Computed values

SevenNet-l3i5 (machine-learned potential) gives the wurtzite GaP(112̄0) surface (t_film = 3.9 Å) a surface energy σ of 0.54 J/m^2. Measurements on GaP (F-43m) find a surface energy of 0.94 J/m² ((110) face, fracture energy, fracture experiments).